Calculated properties

MnFe2Co2 (001) (space group Fmmm), 9.9-Å-thick slab by DFT (r2SCAN) → magnetic moment 2.58 μB per atom
Fe3Sn, (10-10) film, about 9 Å thick, with Pb for the outermost Sn by BLYP → magnetic moment 1.71 μB per atom